Computed values

| compound | symmetry | case | observed | theory | computed band gap [eV] |
|---|---|---|---|---|---|
| Ge2NbSi2Ti | C2, no. 5 | - | - | DFT (LDA) | 0.0 |
| Pb5SnS3Te3 | P3m1 | +1.2% uniaxial strain along [0001] | - | DFT-HSE06 | 0.7 |
| AgAuB2S4 | I-4, no. 82 | - | - | DFT-HSE06 | 2.7 |
| CrMgRh2 | P4/mmm, no. 123 | - | - | r2SCAN-L | 0.0 |
| Cu2KP2Rb3 | Pm, no. 6 | - | - | mBJ | 1.8 |
| 4H-CSi | P63mc, no. 186 | shear strain of +4.5% between the [1-100] and [11-20] directions | unstrained CSi (4H, P63mc): band gap = 3.2 eV (300 K) | evGW@r2SCAN | 3.0 |
| Cd2Hg2S3Te | Cm, no. 8 | - | - | HSE12s | 0.5 |
| Mo3Se4Te2 | P3m1 | - | - | optB86b-vdW | 0.5 |
| AuBiIn2Sn | P3m1, no. 156 | (0001) plane strained biaxially by +3% | - | HSE12s | 0.0 |
| Ba3C | Cmme, no. 67 | - | - | HSEsol+SOC | 0.0 |
| Al2W | I4/mmm, no. 139 | - | - | DFT-HSE06 | 0.0 |
| A15 Mo | - | - | Mo (Im-3m): band gap = 0 eV (a metal, no gap) | DFT-r2SCAN | 0.0 |